Computed values

Compound & Symmetry & Theory & Result \\
\hline
In$_{2}$FeLa$_{6}$ & I4/mmm, no. 139 & r²SCAN & worst-axis ρ$_{0λ}$ 35.6 ×10⁻¹⁶ Ω m² \\
Pt$_{8}$Pd$_{2}$Sb & C2/m, no. 12 & r²SCAN & worst-axis ρ$_{0λ}$ 13.1 ×10⁻¹⁶ Ω m² \\
Sr2CaRh4Sn3 & P-4m2 & r²SCAN & worst-axis ρ$_{0λ}$ 28.9 ×10⁻¹⁶ Ω m² \\
Mn4AlGeC2 & P-6m2 & r²SCAN & worst-axis ρ$_{0λ}$ 28.1 ×10⁻¹⁶ Ω m² \\
Al$_{8}$YLa$_{3}$ & R3m, no. 160 & r²SCAN & worst-axis ρ$_{0λ}$ 21.2 ×10⁻¹⁶ Ω m² \\
V4AuGeN2 & P-6m2 & r²SCAN & worst-axis ρ$_{0λ}$ 34.5 ×10⁻¹⁶ Ω m²; current spin polarisation P 42 % \\
Au$_{4}$PtMg & C2/c, no. 15 & r²SCAN & worst-axis ρ$_{0λ}$ 14.6 ×10⁻¹⁶ Ω m² \\
MoRh2Ir & Amm2 & r²SCAN & worst-axis ρ$_{0λ}$ 10.3 ×10⁻¹⁶ Ω m² \\
Bi$_{2}$PtSr$_{6}$ & P$\bar{6}$2m, no. 189 & r²SCAN+rVV10 & worst-axis ρ$_{0λ}$ 351 ×10⁻¹⁶ Ω m²; current spin polarisation P 14 % \\
NiCoLaSi$_{2}$ & I$\bar{4}$m2, no. 119 & r²SCAN & worst-axis ρ$_{0λ}$ 16.7 ×10⁻¹⁶ Ω m²; current spin polarisation P 32 % \\
Sr4GaAs4 & P42/nmc & r²SCAN+rVV10 & worst-axis ρ$_{0λ}$ 47.2 ×10⁻¹⁶ Ω m² \\
OsCe$_{2}$N$_{3}$ & Immm, no. 71 & r²SCAN & worst-axis ρ$_{0λ}$ 203 ×10⁻¹⁶ Ω m² \\
Rh2GeBi & Pmc21 & r²SCAN & worst-axis ρ$_{0λ}$ 61.2 ×10⁻¹⁶ Ω m² \\
Al$_{3}$Au$_{2}$Y$_{2}$ & C2/m, no. 12 & r²SCAN & worst-axis ρ$_{0λ}$ 35.6 ×10⁻¹⁶ Ω m² \\
IrRh$_{5}$Cr$_{2}$ & Amm2, no. 38 & r²SCAN & worst-axis ρ$_{0λ}$ 13.4 ×10⁻¹⁶ Ω m² \\
AuAgLaSr & Amm2, no. 38 & r²SCAN & worst-axis ρ$_{0λ}$ 28.9 ×10⁻¹⁶ Ω m² \\
CoNi$_{2}$Sb & P4/mmm, no. 123 & r²SCAN & worst-axis ρ$_{0λ}$ 14.4 ×10⁻¹⁶ Ω m²; current spin polarisation P 93 % \\
Al$_{2}$GaCuLa & Imm2, no. 44 & r²SCAN & worst-axis ρ$_{0λ}$ 22.9 ×10⁻¹⁶ Ω m² \\
In$_{3}$Cu$_{2}$Sc$_{3}$ & P$\bar{6}$2m, no. 189 & r²SCAN & worst-axis ρ$_{0λ}$ 24.9 ×10⁻¹⁶ Ω m² \\
ordered Ta$_{2.5}$Nb$_{2.5}$Rh & C2/m, no. 12 & r²SCAN & worst-axis ρ$_{0λ}$ 16.7 ×10⁻¹⁶ Ω m² \\
Al$_{5}$Cu$_{2}$Ba & Immm, no. 71 & r²SCAN & worst-axis ρ$_{0λ}$ 24.5 ×10⁻¹⁶ Ω m² \\
Ti2Zn2Ga & Cmmm & r²SCAN & worst-axis ρ$_{0λ}$ 15.0 ×10⁻¹⁶ Ω m² \\
Zn$_{5}$Cu & Amm2, no. 38 & r²SCAN & worst-axis ρ$_{0λ}$ 10.9 ×10⁻¹⁶ Ω m² \\
In$_{3}$Au$_{2}$RhMg$_{3}$ & P$\bar{6}$2m, no. 189 & r²SCAN & worst-axis ρ$_{0λ}$ 20.5 ×10⁻¹⁶ Ω m² \\